Simulation summary

When byströmite (magnesium antimonate) is calculated with DFT (r2SCAN), the highest polar longitudinal optical phonon frequency is 797 cm⁻¹.
We ran r2SCAN+U and HSE06 on monoclinic CoTeO<sub>4</sub> (P2<sub>1</sub>/c) and found that its highest polar longitudinal optical phonon frequency is 763 cm⁻¹.
We ran DFT (r2SCAN) on Mg2V2O7 (C2/c) and found that its highest polar longitudinal optical phonon frequency is 1024 cm⁻¹.
When triclinic Sb<sub>6</sub>O<sub>5</sub>F<sub>8</sub> (P1) is calculated with r2SCAN and r2SCAN+rVV10, the highest polar longitudinal optical phonon frequency is 812 cm⁻¹.